{"compound": "ScGaAlN3", "space_group": "I4mm", "system": "-3% biaxial strain in the (001) plane, other dimensions held", "method": "revPBE", "remark": "doubtful", "conduction-band effective mass [m₀]": 0.24}
{"compound": "rhombohedral ordered In1.5Al0.5O3", "space_group": "R-3, no. 148", "system": "R3 atomic arrangement with 12% mixed pairs", "method": "RPBE", "conduction-band effective mass [m₀]": 0.20}
{"compound": "trigonal Ag2 Al1 O4 Sc1", "space_group": "P-3m1, no. 164", "method": "PBE", "conduction-band effective mass [m₀]": 0.47}
{"compound": "KLi2AuO2", "space_group": "I4mm", "method": "PBEsol+D3(BJ)", "conduction-band effective mass [m₀]": 1.15}
{"compound": "monoclinic ordered In0.25Al0.75N", "space_group": "Cm, no. 8", "system": "ε_[010] = +3%, uniaxial", "method": "LAK", "conduction-band effective mass [m₀]": 0.27}
{"compound": "LuZn3PAs2", "space_group": "P-6m2", "method": "PBEsol+U", "conduction-band effective mass [m₀]": 0.10}
{"compound": "SrCaZr2O6", "space_group": "Fm-3m", "method": "PBE", "conduction-band effective mass [m₀]": 0.52}
{"compound": "orthorhombic Al1 Cu1 O4 Si1", "space_group": "I2_12_12_1, no. 24", "system": "pressure: 3 GPa", "method": "rev-vdW-DF2", "conduction-band effective mass [m₀]": 0.48}
{"compound": "Ba2Al4AsP3", "space_group": "P21", "system": "-1% uniaxial strain along [100]", "method": "PBE", "remark": "doubtful: the k-points may have missed a band edge, or a crossing of bands", "conduction-band effective mass [m₀]": 0.61}
{"compound": "MgCdZn2Se4", "space_group": "Pm", "method": "PBE", "conduction-band effective mass [m₀]": 0.11}
{"compound": "MoW3S2Se6", "system": "sheet, +1% biaxial strain in its plane", "method": "PBEsol", "conduction-band effective mass [m₀]": 0.39}
{"compound": "Al2AsSb", "space_group": "F-43m", "system": "-1% biaxial strain in the (001) plane", "method": "PBEsol", "conduction-band effective mass [m₀]": 0.10}